Calculated properties

[r²SCAN+rVV10] CF2 adsorbed on amorphous InGaZnO4 with 6.9 OH per nm², coverage 0.86 per nm², intact (remark: one small patch, and a learned potential made the glass; the surface is metastable, as it has a lower form; a bond of the surface opens): net Bader charge on the adsorbate = 0.01 e, vacuum level shift on adsorption = 0.44 eV
[r²SCAN+rVV10] CF3 adsorbed on the α-cristobalite SiO2 (101) surface (4.9 single silanols nm⁻²), molecular adsorption, coverage 0.61 nm⁻² (remark: at best metastable, as a reacted form is lower in r2SCAN+rVV10): net Bader charge on the adsorbate = -0.01 e, vacuum level shift on adsorption = -0.01 eV, magnitude of the adsorbate's Hirshfeld spin moment = 0.96 μB
[rev-vdW-DF2] Mo(CH3) adsorbed on Mo(321) (remark: some starts fell apart, so it may be short-lived): net Bader charge on the adsorbate = -0.45 e, work function change on adsorption (one adsorbate per 1.11 nm²) = -0.30 eV, highest harmonic wavenumber of the adsorbate = 2889 cm-1
[rev-vdW-DF2] SiH3SiH(ads) on the mixed Sc–Si termination of ScSi(010) (unit cell edges c < a < b): net Bader charge on the adsorbate = -1.34 e, work function change on adsorption (one adsorbate per 1.16 nm²) = 0.85 eV, highest harmonic wavenumber of the adsorbate = 2124 cm-1
[r²SCAN+rVV10] W(NtBu)2(NMe2)2 adsorbed on bare Si(100), with buckled dimers (p(2×2)), coverage 0.42 per nm², intact (remark: the gap nearly closes, so it's sensitive to the cell and method; some Bader basins are ill defined): net Bader charge on the adsorbate = -1.31 e
[r²SCAN+rVV10] RuCp2 adsorbed on bare InP(110), molecular adsorption, coverage 0.68 nm⁻²: net Bader charge on the adsorbate = 0.03 e, vacuum level shift on adsorption = -0.61 eV
[r²SCAN+rVV10] MoF6 adsorbed on hydroxylated rutile SnO2(110), with 4.7 terminal OH and 4.7 bridging OH per nm², coverage 0.78 per nm², intact: net Bader charge on the adsorbate = -0.28 e, vacuum level shift on adsorption = 0.77 eV
[r²SCAN+rVV10] NH2 adsorbed on amorphous Al2O3 with 7.2 F per nm², coverage 0.90 per nm², intact (remark: one small patch, and a learned potential made the glass; the surface is metastable, as it has a lower form): net Bader charge on the adsorbate = 0.01 e, vacuum level shift on adsorption = -0.95 eV, magnitude of the adsorbate's Hirshfeld spin moment = 0.92 μB
[r²SCAN+rVV10] AsH3 adsorbed on W(110), with half a layer of O in threefold hollows (2×1), coverage 0.88 per nm², intact (remark: at best metastable, as a reacted form is lower in r2SCAN+rVV10): net Bader charge on the adsorbate = 0.15 e, work function change on adsorption = -0.63 eV
[rev-vdW-DF2] PH adsorbed on Al/Rh-terminated RhAl(110): net Bader charge on the adsorbate = -0.41 e, work function change on adsorption (one adsorbate per 1.01 nm²) = 0.06 eV, highest harmonic wavenumber of the adsorbate = 1901 cm-1
[rev-vdW-DF2] MoOCl4(ads) on Si-terminated t-MoSi2(112) (Mo precoverage = 19.4 nm⁻²), supercell area of 1.24 nm² (remark: the surface itself rearranges; the layer rearranges into a lower form than its reference; an adsorbed state may be short-lived; it may split as it lands): net Bader charge on the adsorbate = -1.99 e, work function change on adsorption = 1.02 eV, highest harmonic wavenumber of the adsorbate = 537 cm-1
[r²SCAN+rVV10] AlEt3 adsorbed on Ir(111), with a quarter layer of O in fcc hollows (2×2), molecular adsorption, coverage 0.98 nm⁻² (remark: at best metastable, as a reacted form is lower in r2SCAN+rVV10): net Bader charge on the adsorbate = 0.48 e, work function change on adsorption = -0.82 eV
[rev-vdW-DF2] Rh(acac)3 adsorbed on Rh(111) precovered with 2.5 CH3 per nm², 1.57 nm² cell, acac: acetylacetonate (remark: the search may have missed a lower arrangement of the layer): net Bader charge on the adsorbate = -0.78 e, work function change on adsorption = -0.72 eV, highest harmonic wavenumber of the adsorbate = 3111 cm-1
[r²SCAN+rVV10] ZnEt2 adsorbed on bare monoclinic HfO2(-111), coverage 0.76 per nm², intact: net Bader charge on the adsorbate = 0.00 e, vacuum level shift on adsorption = -0.29 eV
[rev-vdW-DF2] Ru(cyclo[C(CH(CH3)2)CHCHC(CH2)CHCH])(chd) adsorbed on Ru(0001), chd: 1,3-cyclohexadiene: net Bader charge on the adsorbate = -0.74 e, work function change on adsorption (one adsorbate per 1.59 nm²) = -1.46 eV, highest harmonic wavenumber of the adsorbate = 3033 cm-1
[rev-vdW-DF2] CHC adsorbate on the mixed molybdenum/nitrogen termination of beta-Mo2N(001): net Bader charge on the adsorbate = -1.09 e, work function change on adsorption (one adsorbate per 1.08 nm²) = 0.03 eV, highest harmonic wavenumber of the adsorbate = 3097 cm-1
[r²SCAN+rVV10] N2 adsorbed on β-Si3N4(0001) with 6.0 OH and 6.0 NH per nm², coverage 0.67 per nm², intact (remark: the surface is metastable, as it has a lower form): net Bader charge on the adsorbate = 0.00 e, vacuum level shift on adsorption = -0.01 eV
[r²SCAN+rVV10] CHF3 on fluorinated β-phase Ga2O3(010) with terminal and bridging F densities of 2.9 and 8.7 nm⁻², molecular adsorption, coverage 0.73 nm⁻² (remark: the surface is metastable, as it has a lower form): net Bader charge on the adsorbate = 0.01 e, vacuum level shift on adsorption = -0.23 eV
[r²SCAN+rVV10] HF adsorbed on AlN(10-10), with one F on each top Al and one H on each top N, coverage 1.08 per nm², intact: net Bader charge on the adsorbate = -0.01 e, vacuum level shift on adsorption = 0.01 eV
[r²SCAN+rVV10] Pt(MeCp)Me3 adsorbed on bare Ge(100), with buckled dimers (p(2×2)), molecular adsorption, coverage 0.78 nm⁻² (remark: partly dissociated, with a bond stretched by over 18%; at best metastable, as a reacted form is lower in r2SCAN+rVV10): net Bader charge on the adsorbate = -0.35 e, vacuum level shift on adsorption = -0.54 eV
[r²SCAN+rVV10] RuO4/α-MoO3(010) (clean surface), molecular adsorption, coverage 0.77 nm⁻²: net Bader charge on the adsorbate = 0.00 e, vacuum level shift on adsorption = -0.07 eV
[rev-vdW-DF2] CF3C(O)2CHC(CF3)O/Cu(111) adsorption system: net Bader charge on the adsorbate = -1.86 e, work function change on adsorption (one adsorbate per 1.41 nm²) = 0.45 eV, highest harmonic wavenumber of the adsorbate = 3129 cm-1
[rev-vdW-DF2] cyclo[C(CH2CH3)CH2CH2CH2CH2] adsorbed on Al/Ni-terminated NiAl(110): net Bader charge on the adsorbate = -0.63 e, work function change on adsorption (one adsorbate per 0.94 nm²) = -0.37 eV, highest harmonic wavenumber of the adsorbate = 2998 cm-1
[rev-vdW-DF2] TiCl4 adsorbed on Si-terminated C54-TiSi2(111) precovered with 5.9 Cl per nm², 1.36 nm² cell (remark: the surface itself rearranges; the layer rearranges into a higher form than its reference, and a lower one may exist): net Bader charge on the adsorbate = -0.81 e, work function change on adsorption = 0.04 eV, highest harmonic wavenumber of the adsorbate = 413 cm-1